First-principles data

1. the aqueous cleavage of the Si-O bond of Si(CH3)(OH)2-OSiH3 (a cluster model of a low-k organosilicate) by water (helped by F⁻), 3 further explicit waters, etchant at 1 mol/L, associative path: ωB97M-V/SMD//B3LYP-D4 (remark: this method missed its lab check) ΔGIM relative to the sum of the isolated reactants (adduct intermediate, T = 25 °C) 78.4 kJ mol⁻¹, ΔG(TS2, Si–O cleavage + H transfer) vs. separated reactants at 25 °C 85.8 kJ mol⁻¹
2. sapphire (Al₂O₃), defect pair of a native oxygen interstitial and a hafnium atom occupying an aluminum lattice site, charge +1, atom: Hf with 7 O at 1.99 to 2.25 Å, part of the defect: PBEsol ΔSCF on r2SCAN geometries (remark: such values missed their lab check, which had only other elements; the frozen core may make Hf's shifts 10 to 20% too large) Hf 4f XPS chemical shift vs. Hf on the Al site (q = +1) -0.16 eV
3. amorphous indium gallium zinc oxide with an atomic ratio of In:Ga:Zn = 3:1:1, O atom (neighbours Ga at 1.82 Å (which has 4 O), Zn at 1.97 Å (4 O), In at 2.11 Å (5 O)), defect-free quenched configuration #7, spectral broadening 1 eV, measured ZnO peak used as the energy calibration standard: r2SCAN with a full core hole (remark: not checked against measurements; a learned potential made the glass) O K-edge absorption cross section at the 1st of 3 peaks 0.97 Mb, σ_peak (O K-edge, 2nd of 3 peaks) 1.01 Mb, O K-edge XANES peak cross-section (peak 3 of 3) 0.49 Mb
4. adsorbate-free Si(001)-(2×1) strained biaxially by −3.0% in the surface plane, neutral Te atom on Si's site, cell cross-section 2.22 nm² parallel to the surface: r2SCAN+rVV10 (remark: this method missed its lab check; includes a rearrangement of the surface; may include the trapping of the dopant's carrier) energy change on moving the atom from the ninth layer to the top layer -3.61 eV, segregation energy from the ninth to the third atomic layer (under a dimer row), negative if favourable -1.06 eV, E(layer 4, under a dimer row) − E(layer 9) -1.23 eV
5. a-InGaO (In:Ga = 1:5), In atom (bonded to 6 O; 3.68 Å from the defect) at an O vacancy holding one H (charge +1; as H on metal; the missing O was bonded to 3 Ga; nearest metals Ga at 1.7 Å, Ga at 2.1 Å, Ga at 2.2 Å, Ga at 3.4 Å and Ga at 3.6 Å): DFT (r2SCAN) (remark: not checked against measurements; a learned potential made the glass; the structure isn't a minimum in HSE06; without the cell's charged background, about 0.2 eV higher per unit of positive charge; with the core hole its sign may differ) In 1s XPS binding energy shift (initial-state approximation) referenced to the mean of all In sites in the defect-free film -0.05 eV, initial-state contribution to the In 1s binding energy shift, referenced to the same atom with no defect present 0.32 eV
6. a single H adatom on monolayer 1T-PtS2: DFT (PBEsol) (remark: the same calculation in r2SCAN+rVV10 missed its lab check on barriers) lowest hopping diffusion barrier 0.473 eV
7. amorphous SiO₂ with 4.1 OH/nm², band of the Si-O stretch of OH bonded to Si (mixed with the motion of the slab's own bonds; one mode per cell) at the reacting site after the step O-H* + O-Hf(NEtMe)3* → (O)2Hf(NEtMe)2* + HNEtMe (earlier: Hf(NEtMe)4 binds at O-H and loses NEtMe as HNEtMe), cell covering 1.5 square nanometres: DFT (PBEsol) (remark: not checked against measurements; one small patch, and a learned potential made the glass; the product may have lower forms; less sure, as it couples to atoms that were held; rough, from few k-points) IR intensity per cell summed over both in-plane directions 490 km/mol
8. hydroxylated bixbyite In₂O₃(111) with 3.4 bridging OH/nm², reaction OH* + MeOH → OMe* + H2O (surface group's replacement), cell cross-section 1.78 nm² parallel to the surface: HSE06-D3(BJ)//r2SCAN+rVV10 (remark: not checked against measurements; the barrier may be largely the molecule's release from another site) activation barrier relative to the adsorbed state 0.48 eV, apparent activation energy (TS relative to the separated reactants) -0.66 eV, reverse barrier relative to an intermediate state 0.31 eV, ΔE‡_overall, largest rise from any state to a subsequent one, desorption step included 1.07 eV
9. wurtzite BeO, chromium at an interstitial site: hybrid DFT (HSE06) r_min(Cr–O), charge state q = +3 1.88 Å, r_min(Cr–O), charge state q = +2 1.91 Å, r_min(Cr–O), charge state q = +1 1.97 Å, r_min(Cr–Be), charge state q = -3 1.79 Å, r_min(Cr–Be), charge state q = -4 2.01 Å
10. Si vacancy containing 4 H atoms close to the interface between Si₄O₅N₂ and the underlying Si(001), z = 1.0 Å into Si, with z = 0 at interface 1: TASK (remark: one site in one model; one charge is only metastable; the same calculation in HSE06 missed its lab check) E(+2/0) − EV, with EV of Si -0.69 eV
11. a-InGaO (In:Ga = 2:1), In atom (neighbours O at 2.13, 2.13, 2.16, 2.16, 2.29 and 2.43 Å; nearest metal Ga at 3.02 Å; 3.85 Å from the defect) at an O vacancy (charge +1; the missing O was bonded to 2 In and 1 Ga; nearest metals In at 2.0 Å, Ga at 2.0 Å, In at 2.0 Å, In at 3.5 Å and In at 3.9 Å): DFT (r2SCAN) (remark: not checked against measurements; a learned potential made the glass; the structure isn't a minimum in HSE06; it may ionize in a larger cell; this method's Ga and In couplings were 30 to 70% too small in two measured radicals; the isotropic part lacks core polarization; this form is never the stable one in HSE06) A_iso(¹¹⁵In) 125 MHz, principal hyperfine parameter Aii of ¹¹⁵In (smallest in magnitude) 124 MHz, ¹¹⁵In hyperfine coupling tensor principal component (intermediate in magnitude) 125 MHz, principal ¹¹⁵In hyperfine coupling constant of greatest magnitude 126 MHz
12. GeTe (space group R3m), polar rhombohedral structure, in uniaxial strain normal to (11-20), lateral lattice held: DFT (PBEsol) (remark: not checked against measurements; in r2SCAN an instability sets in before the peak) ideal strength under uniaxial strain (first maximum of the true stress) 10.2 GPa, nominal tensile strain at the stress maximum 24 %
13. RuCl2(CO)3 adsorbed on Ru(0001) precovered with 3.9 C2H5 per nm², 1.02 nm² cell: r2SCAN+rVV10//rev-vdW-DF2 (remark: the same calculation in rev-vdW-DF2 missed its lab check on clean surfaces) binding energy to the surface (negative if bound) -4.74 eV
14. Si vacancy containing added H near the interface of Si₃N₄ with the (001) face of Si, z = 3.8 Å into Si, with z = 0 at interface 1: hybrid DFT (HSE06) (remark: one site in one model; the defect moves or rebonds away from this site; includes a wider rearrangement of the stack; the carrier is trapped on other atoms nearby; the passivant doesn't stay bonded at the defect; not checked against measurements) defect passivation energy with chemical potentials set by H₂ molecules (Fermi energy at Si midgap, negative if exothermic) -0.31 eV
15. clean Ir(111), ordered monolayer of the carboxylic acid C7HF5O2 (R-COOH → RCOO* + ½ H2, R = pentafluorophenyl), 1-molecule cell, 2.62 molecules/nm²: BEEF-vdW on rev-vdW-DF2 geometries (remark: this kind of calculation missed its lab check; such changes were mostly too negative) work function shift ΔΦ on coating -0.30 eV
16. monoclinic Ga₂O₃, defect pair of a native oxygen interstitial and a silicon atom occupying a gallium lattice site, charge +1, at a 4-fold site of Ga and a 3-fold site of O, Cs symmetry, local vibrational mode: the 3rd highest of 5: DFT (r2SCAN) (remark: its lab check passed, but had no case like this) ²⁸Si→³⁰Si isotope shift of the harmonic frequency for the defect's Si atom -13.0 cm⁻¹
17. excess Co atom in non-crystalline La₂Hf₂O₇, lowest-energy site per supercell, averaged over supercells: r2SCAN+rVV10 on r2SCAN geometries (remark: not checked against measurements; a learned potential made the glass) (+3/+2) charge transition level above the VBM 1.03 eV, (+2/+1) charge transition level above the VBM 2.50 eV, (+1/0) charge transition level above the VBM 3.11 eV, (0/-1) charge transition level above the VBM 3.32 eV
18. H at an interstitial site in amorphous In-W oxide (In:W = 14:1 at. ratio), structure 6, 156 atoms per cell, EF = EC, μ = ½E(H₂): DFT (r2SCAN) (remark: a learned potential made the glass; not checked against measurements) minimum formation energy among the sites for charge +1 -1.72 eV, E_form at the most stable site (q = -1, hydride only for q = -1) 1.12 eV
19. SiH₃Cl* → SiH₂Cl* + H* on the Si-terminated CoSi₂(111) surface with 6.3 CH₂CHCH₂/nm² preadsorbed, 1.12 nm² of surface per periodic cell: rev-vdW-DF2 (remark: this method missed its lab check on clean surfaces' barriers; the surface itself rearranges; the layer rearranges into a higher form than its reference, and a lower one may exist; the barrier may be too high, as the path starts above the reactants' lowest state; the search may have missed a lower arrangement of the layer; a lower path may have been missed; DFT didn't follow the whole path) reverse barrier referenced to the products adsorbed separately 1.55 eV
20. intermediate in the aqueous cleavage of the Si-Sb bond of SiH2(OH)-SbH2 (a cluster model of antimony-doped silicon) by water (helped by H3PO4), 3 further explicit waters, etchant at 1 mol/L, direct path with no adduct; at this point: with the bond broken and a new group on the center: B3LYP-D4/C-PCM silicon–antimony separation along the bond to the leaving group 4.361 Å
21. S segregant at the Ta-terminated Ir(111)/WC-type TaN(0001) coincidence interface, solute coverage 1 atom per 1.02 nm², 16:13 coincidence cell, 13.9° rotation, TaN strained 2.7% and 2.7%: DFT (PBEsol) (remark: not checked against measurements; an idealized interface, with no sites tried inside the TaN) segregation energy at the most stable site, relative to a substitutional site in bulk Ir (negative = favorable segregation) -1.23 eV
22. aqueous [BaF(H2O)7]⁺, dodecahedral, singlet: B3LYP-D4/C-PCM with 12 explicit outer waters no. of H-bonds accepted from outer H₂O 8
23. bare θ-TaN(0001), ending in Ta, C atom (in C2H3O; bonded to 3 H and C) of reacted acetic acid (split into C2H3O (on Ta), O (on Ta) and H (on Ta)), coverage 1.12 per nm²: r2SCAN ΔSCF on r2SCAN+rVV10 geometries (remark: its lab check passed, but had no case like this; the surface is metastable, as it has a lower form; other products may be lower) C 1s binding energy (referenced to the Fermi level, calibrated to one measured line) 284.71 eV
24. O vacancy with added H near the interface of amorphous Al₂O₃ on β-Ga₂O₃(-201), within non-crystalline Al₂O₃, 3.1 Å from interface no. 1: HISS (remark: one site in one model; shallow levels aren't counted; the passivant doesn't stay bonded at the defect; includes a wider rearrangement of the stack; its depth differs with its charge) equilibrium charge state for EF at EV of β-Ga₂O₃ 3 e, stable charge with the Fermi level at the CBM of β-Ga₂O₃ 1 e